Simulation summary

| compound | symmetry | system | functional | remark | result |
|---|---|---|---|---|---|
| Cr2PbO6 | No. 162 | - | r2SCAN | without LO-TO splitting | maximum zone-center phonon frequency (no LO-TO splitting) 624 1/cm |
| MgPb3S2Se2 | Pmm2 | - | PET-OMAD-S (machine-learned potential) | - | shear modulus (VRH average) 26.05 GPa; Hill-averaged Young's modulus 67.25 GPa; Poisson's ratio νH in the Hill approximation 0.291; aggregate compressional wave velocity VP 3.512 km/s; shear sound speed (polycrystalline) 1.908 km/s; θD from elastic constants 216.2 K |
| NiZnO2 | No. 47 | - | r2SCAN | - | E_form -1.34 eV per atom |
| InCd3La6 | No. 25 | lattice fixed to that of La6Tl3In | HSE06 | doubtful: it relaxed to a cell whose proportions differ from the given one's by over 8% | calculated electronic band gap 0.00 eV |
| AlGaBAs3 | No. 156 | under an applied pressure of 10 GPa | PBEsol | - | cell volume per atom 17.8 A^3/atom |
| PtIrScMg | No. 216 | - | HSE06 | doubtful | average DOS within approximately ±0.2 eV of the Fermi level 0.218 states/eV per atom |
| CrVO4-type indium phosphate | No. 63 | - | M05-2X | - | calculated minimum direct energy gap 8.524 eV |
| CsRb3TeHI | Imm2 | +1.5% shear strain between [100] and [010] | r2SCAN | - | average nearest-neighbor distance 3.208 Å; d_min(Te–first shell) 3.608 Å; distance from Te to its farthest first-shell neighbor 4.017 Å |
| CoV2 | No. 140 | - | r2SCAN | - | cell volume per atom 12.4 A^3/atom |
| ordered PbSe0.6Te0.4 | No. 71 | under an applied pressure of 1 GPa | r²SCAN+rVV10 | - | cell volume per atom 30.4 A^3/atom |
| ZnScAl2 | No. 216 | lattice fixed to that of Mg2ScZn | HISS+SOC | doubtful | average DOS within approximately ±0.2 eV of the Fermi level 0.706 states/eV per atom; mean Fermi velocity ⟨vF⟩ 6.697 10⁵ m/s |
| BeZnS2 | Pmc21 | - | r2SCAN | doubtful | effective mass of electrons 0.39 mₑ |